Computed values

InCu<sub>3</sub>O<sub>2</sub> (space group No. 166), Zn at the In position, 1/4 substitution by PBEsol → substitutional energy 0.42 eV
ordered GaP<sub>0.5</sub>As<sub>0.5</sub> (space group No. 156), Sn at the P position, 1/9 substitution by PBE (remark: doubtful) → substitutional energy 1.77 eV
Ti₂MoCN₂ (space group No. 187), S_N, on 1 of 8 sublattice sites by PBE (remark: doubtful: it includes the strain energy of another functional's geometry) → substitutional energy 1.57 eV
LiGeTaO<sub>5</sub> (space group No. 15), Bi at the Ge position, 1/4 substitution by SevenNet-0 (machine-learned potential) → substitutional energy 3.15 eV
BaWO<sub>4</sub> (barium tungsten oxide) (space group No. 15), N at the O position, 1/16 substitution by r2SCAN → substitutional energy 5.16 eV
ZrWCS (space group P-6m2), Br substituting for S (next to 6 Zr), 1 in 8 by PBE (remark: doubtful: it includes the strain energy of another functional's geometry) → substitutional energy 2.24 eV
GaAlNAs (space group No. 25), Si at the N position, 1/8 substitution by PBE → substitutional energy 1.10 eV
Zr<sub>3</sub>NbC<sub>4</sub> (space group No. 166), Hf at the Nb position, 1/4 substitution by PBEsol → substitutional energy -0.81 eV
SrCaTi<sub>2</sub>O<sub>6</sub> (space group No. 121), Ba at the Sr position, 1/4 substitution by r2SCAN+D3(BJ) → substitutional energy 0.60 eV
InAs (space group R-3m), Fe substituting for In, under +0.8% of biaxial strain in the (111) plane, 1 in 16 by MACE-MPA-0 (machine-learned potential) → substitutional energy 0.12 eV
BAs (boron monoarsenide), Ge at the B position in a sheet, 1/16 substitution by PBEsol (remark: doubtful: it includes the strain energy of another functional's geometry) → substitutional energy 0.66 eV
ordered W<sub>0.5</sub>Mo<sub>0.5</sub>B<sub>2</sub> (space group No. 160), Se at the B position (site 2 of 4), 1/16 substitution by LDA → substitutional energy 3.80 eV